DFT results

4H-SiC (P63mc), As on Si's site next to interstitial H, 4H polytype, charge +1, spin 1/2, on the quasi-cubic site of Si, about Cs symmetry, nucleus: C with 3 Si at 1.89 to 1.91 Å and 1 As at 1.92 Å, 1.92 Å from the atom with the most spin, mean of 2 alike by DD-PBE0 on HSE06 geometries (remark: this charge is never the stable one) -> isotropic ¹³C hyperfine coupling a 14.6 MHz, axial ¹³C hyperfine coupling b (A∥ = a + 2b) 6.19 MHz, net spin on the atom (in its Voronoi cell) 0.059 electrons
C (Fd-3m), Cu on C's site, charge -1, spin 1, about C2v symmetry, nucleus: C with 4 C at 1.50 to 1.56 Å, 2.61 Å from the atom with the most spin, mean of 4 alike by DD-PBE0 on HSE06 geometries -> isotropic ¹³C hyperfine coupling a -6.91 MHz, axial ¹³C hyperfine coupling b (A∥ = a + 2b) 0.71 MHz, net spin on the atom (in its Voronoi cell) 0.001 electrons
sapphire (Al2O3), complex of C at the Al position and a H interstitial, charge +1, spin 1/2, about C1 symmetry, nucleus: C with 3 O at 1.38 to 1.40 Å, part of the defect and with the most spin by HSE06 (remark: this charge is never the stable one) -> isotropic ¹³C hyperfine coupling a 421 MHz, axial ¹³C hyperfine coupling b (A∥ = a + 2b) 78.5 MHz, net spin on the atom (in its Voronoi cell) 0.669 electrons, net s spin on the atom (in its PAW sphere) 0.067 electrons, net p spin on the atom (in its PAW sphere) 0.390 electrons